Σ19 (532)[-111] symmetric tilt grain boundary in bcc Ta / r²SCAN + Landauer transport (remark: this method missed its lab check; may depend on the cell's size) / specific resistance: 0.662 fΩ m² / mean electron reflection probability: 53.3 % / Landauer conductance per area: 0.8055 ×10¹⁵ S/m²
Mo(NMe2)4 adsorbed on β-Si3N4(0001) with 6.0 NH2 and 6.0 NH per nm², coverage 0.67 per nm², intact / RPBE-D3//r²SCAN+rVV10 (remark: not checked against measurements) / adsorption energy (negative if bound): -0.66 eV
thermal-mode ALD Ru on Ru(0001) (precursor: RuH2(PF3)4, co-reactant: CH3OH), doses: 10 Pa for 2 s then 100 Pa for 10 s, with 5 s purges / a mean-field microkinetic model on rev-vdW-DF2 (worse than guessing on published processes) (remark: this model missed its lab check; unlimited, CVD-like growth from an endless supply of gas, with solid C favoured; not yet steady) / net Ru growth per cycle (200 °C): 0.21 atoms/nm² / net Ru growth per cycle (300 °C): 0.25 atoms/nm²
surface reaction MoBr4(ads) + AlH2(ads) → AlH2Br(ads) + MoBr3(ads) on Mo(110) / harmonic transition-state theory on rev-vdW-DF2 (remark: this method missed its lab check on barriers; the barrier may be far too high, as the path may not begin at the reactant's lowest pose; only an estimate, as no saddle converged; a reactant or product has no intact minimum) / log10 of the forward rate constant in s⁻¹ (200 °C, per site at unit coverages): 8.7 / log10 of the forward rate constant in s⁻¹ (300 °C, per site at unit coverages): 9.3 / log10 of the forward rate constant in s⁻¹ (400 °C, per site at unit coverages): 9.8
tetragonal RhNiP [P4/nmm], r2SCAN structure / LAK / mean Fermi velocity: 6.42 ×10⁵ m/s
F⁻ formation from gaseous Si(SiH3)F2 by electron-induced ion-pair dissociation, leaving Si(SiH3)F⁺ / ωB97M-V//ωB97X-D3(BJ) (remark: not checked against measurements) / thermochemical threshold energy at 0 K: 10.13 eV
NH2/H-terminated AlN(10-10) (one NH2 on each surface Al, one H on each surface N), band of the N-H stretch of hydrogen-bonded NH2 bonded to Al (one mode per cell) at the reacting site after the step N-H* + HfCl4 → N-HfCl3* + HCl, 0.9 nm² cell / r²SCAN+rVV10 (remark: noisy force constants; the product may have lower forms; rough for a hydrogen-bonded group) / anharmonic wavenumber (Morse estimate): 3178 cm-1
one Bi atom on a free-standing trigonal-prismatic (1H) MoS2 monolayer missing two adjacent S atoms from its upper face / RPBE on r²SCAN+rVV10 geometries (remark: the same calculation in r2SCAN+rVV10 missed its lab check) / binding energy (at its deepest site, against the free atom, positive if bound): 2.11 eV / energy relative to the free atom (at the transition state for passing through): 4.47 eV / energy relative to an adatom on the pristine sheet (at its deepest site): -2.16 eV / energy relative to an adatom on the pristine sheet (at the transition state for passing through): 4.42 eV
4H-SiC [P63mc], Ag on C's site, 4H polytype, hexagonal (h) C site, charge +3, no free-carrier scattering, 1e20 defects/cm³ / PBEsol (partly with r²SCAN force constants) + T-matrix and Boltzmann transport (remark: the same calculation in r2SCAN missed its lab check on dopants that give free carriers; the defect's scattering is probably a little low; from a small supercell, whose images affect the defect strongly) / lattice thermal conductivity at 300 K (perpendicular to c): 147 W/(m K) / lattice thermal conductivity at 300 K (along c): 130 W/(m K)
cubic AlPt [P2_13], V_Al defect / r²SCAN + dilute-defect thermodynamics (remark: not checked against measurements) / effective formation energy at low temperature (stoichiometric crystal): 1.66 eV
amorphous Si4O5N2, one HCl molecule, at one cell's lowest site, centred 3.09 Å from the nearest atom of the undisturbed glass, closest contact H to O 1.89 Å, at rest / r²SCAN+rVV10 (remark: a learned potential made the glass; for the intact gas, which may also react with the glass) / Bader charge of the molecule: -0.01 e / bond length in the molecule: 1.298 Å / largest displacement of an atom of the glass: 0.06 Å / strain energy of the glass: 0.03 eV
the gas-phase reaction Al(MeCp)(CH3)2 → Al(MeCp)(CH3) + CH3 / ωB97M(2)//PBE0-D3(BJ) (remark: not checked against measurements) / reaction enthalpy at 298 K: 328.8 kJ/mol
the reaction Ta(NH2)Cl3* → Ta(NH2)Cl2* + Cl* on N-terminated ε-TaN(10-11) / optB88-vdW//rev-vdW-DF2 (remark: the same calculation in rev-vdW-DF2 missed its lab check; no saddle was found on the path) / energy of the proposed path's top above the adsorbed reactant: 0.00 eV
a free-standing (001) film of 2 cation layers cut from polar orthorhombic (Pca21) Hf0.5Zr0.5O2, polar axis c, Hf and Zr in alternate planes, with 1 × (F⁻ added on the positive face and O replaced by F on the negative face) per 26 Å² cell / PBEsol on r²SCAN+rVV10 geometries (remark: not checked against measurements; it may have no barrier to the lower form; only metastable) / surface energy (mean of both faces, relative to the crystal and free HF and H2O at 0 K): 0.90 J/m2 / energy relative to the bulk monoclinic (P21/c) phase and free HF and H2O at 0 K: 794.4 meV per cation / vacuum level at the polarization's positive face minus that at its negative face: 0.04 eV
an O vacancy holding one H in amorphous InGaZnO4 of low density (4.75 g/cm³), mean over sites / HSE06 (relaxed in HSE06) (remark: a learned potential made the glass; not checked against measurements) / lowest single-hop barrier (charge +1, from H on metal to a hydroxyl): 1.23 eV / lowest single-hop barrier (charge +1, H moves among the metals): 1.57 eV
polar orthorhombic (Pca21) ZrO2 with Ca on 6.25% of the cation sites and compensating vacancies on 3.12% of the O sites, stress-free, one quasi-random Zr30Ca2O62 cell, lowest unconstrained path found for polarization reversal in 32 formula units / HSE06 on r²SCAN+rVV10 geometries (remark: the polar phase is strongly distorted) / calculated band gap (at the transition state): 5.17 eV